First-principles data

the Σ75 (7-51)[11-2] symmetric tilt grain boundary in fcc Ag was studied in r2SCAN (remark: not checked against measurements), where its work of separation of the perfect crystal along the grain boundary planes equals 2.22 J/m^2. the (11-27)[1-100] symmetric tilt grain boundary in hcp Zr was studied in r2SCAN (remark: not checked against measurements), where its work of separation of the perfect crystal along the grain boundary planes equals 3.81 J/m^2. the Σ19(532)[-111] symmetric tilt GB in bcc Fe was studied in r2SCAN (remark: not checked against measurements), where its work of separation of the perfect crystal along the grain boundary planes equals 5.19 J/m^2. Within r2SCAN, the WC-type WC (32-51) twin boundary (remark: not checked against measurements) is found to have a work of separation of the perfect crystal along the grain boundary planes of 8.55 J/m^2. Within r2SCAN, the symmetric [1-10] tilt grain boundary on the (111) plane in rutile TiO2 (remark: not checked against measurements) is found to have a work of separation of the perfect crystal along the grain boundary planes of 3.43 J/m^2. Within r2SCAN, the (10-14) twin boundary in WC-type TaN (remark: not checked against measurements) is found to have a work of separation of the perfect crystal along the grain boundary planes of 7.70 J/m^2. the (413) twin grain boundary of β-Sn was studied in r2SCAN (remark: not checked against measurements), where its work of separation of the perfect crystal along the grain boundary planes equals 0.96 J/m^2. the Σ41 (338)[1-10] symmetric tilt grain boundary in bcc Ta was studied in r2SCAN (remark: not checked against measurements), where its work of separation of the perfect crystal along the grain boundary planes equals 5.86 J/m^2. Within r2SCAN, the Σ31 (651)[-111] symmetric tilt grain boundary in bcc Nb (remark: not checked against measurements) is found to have a work of separation of the perfect crystal along the grain boundary planes of 4.68 J/m^2. Within r2SCAN, m-HfO2 (-301) twin boundary (remark: not checked against measurements) is found to have a work of separation of the perfect crystal along the grain boundary planes of 4.85 J/m^2.